First-principles data

According to DFT-PBE, Ti₂MnB₆ (space group R-3m) has a ρ of 4.767 g/cc, an average nearest-neighbor distance ⟨dNN⟩ of 1.927 Å, a unit cell dimension a of 5.216 Å, a c lattice constant of 9.560 Å, an average distance between Mn and its 12 nearest neighbours of 2.354 Å and an average distance between Ti and its 12 nearest neighbours of 2.361 Å. According to PET-OMat-S (machine-learned potential), a neutral Al-on-In antisite in InAlPSb (space group P3m1) (36-atom cell, from the pure elements) has a formation energy of -0.34 eV. At the PET-MAD-S 1.6 (machine-learned potential) level, In₃PAsSb (space group Cm) shows a mean atomic volume of 29.4 Å³ per atom. According to DFT (r2SCAN), As replacing S (AsS) (site 2 of 3) in ordered SnS₁.₅Te₀.₅ (space group P3m1) (1 in 12) has a density of states within about 0.4 eV of the Fermi energy of 0.280 states/eV per atom. According to DFT-PBEsol, CoFe(10-10) surface (space group R-3m) (3.6 Å film) has a workfunction of 4.67 eV. At the r²SCAN+rVV10 level, a (001)-oriented film of SiO₂ (about 7 Å thick, with Se for the outermost O) shows a conduction band minimum below the vacuum level of 3.95 eV. According to DFT-PBEsol, a neutral Te-on-Mo antisite defect (TeMo) in a sheet of MoTe₂ (36-atom cell, Te-rich) has a formation energy of 3.19 eV. At the rev-vdW-DF2 level, Zr₂Au(1 0 0) surface (space group I4/mmm) (5.0 Å film) shows a workfunction of 3.88 eV. According to DFT (r2SCAN), an ultrathin sheet of ordered Sb₂Se₀.₅Te₂.₅ (space group C2/m) (1 layer) (remark: doubtful: it includes the strain energy of another functional's geometry) has an E_f of -0.14 eV per atom. At the rev-vdW-DF2 level, MnSnCl₆ (space group R3) shows an electron effective mass of 1.13 m_0. At the DFT-PBEsol level, a neutral As-on-Ga antisite in zinc-blende GaAs (space group F-43m) (32-atom cell, Ga-rich) shows a formation energy of 2.71 eV. At the SevenNet-l3i5 (machine-learned potential) level, a neutral Nb vacancy defect (VNb) (site 1 of 2) in ordered Ta₀.₂₅Nb₀.₇₅O₂ (space group Cmmm) (24-atom cell, from the pure elements) shows a formation energy of 1.40 eV. At the DFT (r2SCAN) level, LaNi₂SiGe(1 1 0) surface (space group I4mm) (4.1 Å film) shows a density of states within about 0.2 eV of the Fermi energy of 0.695 states/eV per atom. At the PBE+D3(BJ) level, Sb replacing Se (SbSe) in CdSeO₃ (space group Pnma) (12.5% Sb) shows a net spin magnetization integrated over the cell of 1 μB and a largest local magnetic moment (spin contribution) of 0.417 μB. According to DFT (r2SCAN), Ca replacing Sr (CaSr) in SrRuO₃ (space group Imma) (1 in 6) has a density of states within about 0.4 eV of the Fermi energy of 0.276 states/eV per atom, a spin polarization near the Fermi level of -85.47 %, a net spin magnetization integrated over the cell of 12 μB and a largest local magnetic moment (spin contribution) of 1.120 μB. At the GFN1-xTB (tight binding) level, Ga₂AlAs₃ (space group Cm) shows a mean atomic volume of 23.2 Å³ per atom.